Simulation summary

non-SCC DFTB (tight binding) predicts that stishovite (SiO2) in P42/mnm (-1.2% uniaxial strain along [110]) has a strain energy of 2.223 meV per atom and a uniaxial stress (+ tensile, − compressive) of -8.056 GPa.

GGA-PBEsol predicts that AlGaP2 in P3m1 has a lattice parameter a of 3.847 Å, a lattice constant c of 6.333 Å, a volumetric mass density of 3.246 g/cc, an average nearest-neighbour interatomic distance of 2.359 Å, a d_min(Al–first shell) of 2.358 Å and a distance from aluminum to the furthest atom in its first coordination sphere of 2.376 Å.